DFT results

ordered Mg0.6Zn0.4O [R-3m, #166] by r2SCAN meta-GGA -> hole effective mass mh* harmonically averaged over directions 1.236 m₀
Sr2Cs2Cl3Br3 [P-4m2, #115] by PBEsol+D3 (remark: doubtful) -> hole effective mass mh* harmonically averaged over directions 2.041 m₀
ZnSnCd2O4 [Pmm2, #25] by PBE+D3 -> hole effective mass mh* harmonically averaged over directions 4.211 m₀
NbTaLi2O6 [C2, #5] by revPBE -> hole effective mass mh* harmonically averaged over directions 1.605 m₀
potassium hexabromoselenate(IV) [Fm-3m, #225], (001)-plane biaxial strain: +1.5% by DFT (PBEsol) (remark: doubtful) -> hole effective mass mh* harmonically averaged over directions 0.956 m₀
Sn2LaLiO6 [I-42m, #121] by DFT (PBE) (remark: doubtful) -> hole effective mass mh* harmonically averaged over directions 1.934 m₀
ZnAg2C4N4S4 [C2/c, #15], +0.75% axial strain in the [100] direction by DFT (PBEsol) (remark: doubtful) -> hole effective mass mh* harmonically averaged over directions 3.362 m₀
10H-carborundum [P3m1, #156], -2% axial strain in the [0001] direction by GFN1-xTB (tight binding) -> hole effective mass mh* harmonically averaged over directions 0.741 m₀, energy relative to the unstrained structure 6.140 meV atom⁻¹, stress along the uniaxial loading direction (positive for tension) -8.760 GPa [expt.: unstrained SiC (phase not stated): hole mass 1 m_e (mean value)]
Al2CS [P3m1, #156] by DFT (PBE) -> hole effective mass mh* harmonically averaged over directions 0.530 m₀
InSc2YN4 [P2/m, #10] by DFT (PBEsol) -> hole effective mass mh* harmonically averaged over directions 0.395 m₀
BST 50/50 [P4/mmm, #123], -1% axial strain in the [001] direction by DFT (PBEsol) (remark: doubtful) -> hole effective mass mh* harmonically averaged over directions 1.141 m₀
gahnite (zinc aluminate) by DFT (PBEsol) (remark: doubtful) -> hole effective mass mh* harmonically averaged over directions 0.863 m₀
TiSiC2 [P3m1] by GLLB-SC -> hole effective mass mh* harmonically averaged over directions 0.682 m₀
ScInO3 [C2/m, #12] by DFT (PBEsol) -> hole effective mass mh* harmonically averaged over directions 2.721 m₀
orthorhombic lanthanum orthotantalate by DFT (PBE) (remark: doubtful) -> hole effective mass mh* harmonically averaged over directions 2.734 m₀
MoW3Se6Te2 [P-6m2, #187] by r2SCAN meta-GGA (remark: doubtful: the gap is so narrow that the bands may be inverted) -> hole effective mass mh* harmonically averaged over directions 1.119 m₀